First-principles data

| Formula | Case | Functional | Remark | Result |
|---|---|---|---|---|
| rutile GeO2 (P42/mnm) with Ce/(Ce+Ge) = 4.17% (1.5×10²¹ cm⁻³) | neutral-dopant supercell, cell held at the pristine r2SCAN lattice, point symmetry mmm at the site, spin-orbit coupling omitted | LAK on r2SCAN geometries | not checked against measurements; another form is close in energy, and other methods may prefer it | calculated mean position of the second-lowest impurity band in the band gap with respect to the valence band top 3.05 eV; calculated bottom of the second-lowest impurity band in the gap above the valence band edge 3.02 eV; calculated upper edge of the second-lowest in-gap impurity band relative to the VBM 3.09 eV; filled fraction of the second-lowest in-gap dopant band 0.0 %; on-site Ce contribution to the second-lowest impurity band in the forbidden gap 97 %; fraction on the neighbours of Ce of the second-lowest impurity band in the gap 1 % |
| MgZnO2 (Pmc21) with Sn on 12.5% of the Mg sites (2.6×10²¹ cm⁻³) | ordered alloy, periodic array of neutral dopants, at the undoped r2SCAN lattice, no spin-orbit coupling | LAK on r2SCAN geometries | not checked against measurements; the host is distorted throughout the cell | calculated mean position of the second-lowest impurity band in the band gap with respect to the valence band top 1.53 eV; calculated bottom of the second-lowest impurity band in the gap above the valence band edge 1.07 eV; calculated upper edge of the second-lowest in-gap impurity band relative to the VBM 1.69 eV; filled fraction of the second-lowest in-gap dopant band 100 %; on-site Sn contribution to the second-lowest impurity band in the forbidden gap 31 %; fraction on the neighbours of Sn of the second-lowest impurity band in the gap 52 % |